DFT results

Task: estimate the r2SCAN meta-GGA result for I at the Te position (I_Te) (site 3 of 4) in monoclinic CsTe4 (space group P21/c) (site fraction 1/32).
Answer: a-axis length 8.022 Å, length of lattice vector b 7.526 Å, c lattice constant 14.25 Å, average nearest-neighbor distance at the 5-coordinate dopant site 3.451 Å and lattice volume change on a per-atom basis 0.836 %

Task: estimate the r2SCAN meta-GGA result for a neutral O vacancy (2-fold site) in NaInGe2O6 (space group C2/c) (40-atom cell, from the pure elements).
Answer: formation energy 3.83 eV